Calculated properties

- MnCo2 (space group I4/mmm): r2SCAN ε″ (interband, 0.5 eV) 49, ε″ (interband, 0.75 eV) 37, ε″ (interband, 1 eV) 27, ε″ (interband, 1.25 eV) 23, ε″ (interband, 1.5 eV) 21, ε″ (interband, 2 eV) 20
- Sc5Zn24 (space group I-43m): r2SCAN ε″ (interband, 3 eV) 15, ε″ (interband, 5 eV) 7.7
- BaRh<sub>2</sub>Sn (space group Pmmn, #59): r2SCAN ε″ (interband, 0.5 eV) 53, ε″ (interband, 0.75 eV) 31, ε″ (interband, 1 eV) 23, ε″ (interband, 1.25 eV) 17, ε″ (interband, 1.5 eV) 17, ε″ (interband, 2 eV) 15
- Y<sub>4</sub>Ni<sub>2</sub>InGe<sub>4</sub> (space group C2/m, #12): r2SCAN ε″ (interband, 0.5 eV) 31, ε″ (interband, 0.75 eV) 25, ε″ (interband, 1 eV) 26, ε″ (interband, 1.25 eV) 25, ε″ (interband, 1.5 eV) 23, ε″ (interband, 2 eV) 21